As4Cu2ScY(001) slab (P4mm, no. 99), terminated by Sc over As; r²SCAN; work function: 2.6 eV
KPb2Br5 (I4/mcm), (112) surface, ending in half a plane of Br over Br, from the bulk band edges; HSE; electron affinity: 3.4 eV
barium hexafluorohafnate (BaHfF6) (Cmme, no. 67), Va_F, crystallographic site 16o, (x, y, z) = (0.19, 0.13, 0.75); HSE (remark: further charges may be stable); transition level above valence band (+1/0): 8.33 eV; transition level below conduction band (+1/0): 1.19 eV; transition level above valence band (0/-1): 8.47 eV; transition level below conduction band (0/-1): 1.06 eV
Br3InK (P-3, no. 147), H_i; DD-RSH-CAM (remark: further charges may be stable); transition level above valence band (+1/-1): 3.15 eV; transition level below conduction band (+1/-1): 1.52 eV
CaO4Sr3(221) slab (Cmmm, no. 65), terminated by SrCaO2 over Sr2O2, from the bulk band edges; HSE; electron affinity: -0.1 eV
Ba(Y0.75La0.25)2PdO5 (P4/mbm, no. 127), random mixed crystal; HSE; gaps to the conduction edge at other points (R): 4.01 eV; gaps to the conduction edge at other points (near k = (0.18, 0.18, 0.42)): 4.07 eV; gaps to the conduction edge at other points (A): 4.11 eV; gaps to the conduction edge at other points (Γ): 4.28 eV; gaps to the conduction edge at other points (M): 4.35 eV
corundum (aluminum(III) oxide), nearest-neighbor Mg_Al–Mg_Al pair; HSE (remark: the host may rearrange around Mg_Al–Mg_Al(+2); another spin is within 0.1 eV); net spin moment (charge +2): 2 μB
Sc3Rh4Zn (R-3m), (0001) surface, ending in half a plane of Zn over Rh; r²SCAN; tensile surface stress averaged over directions: 0.6 N/m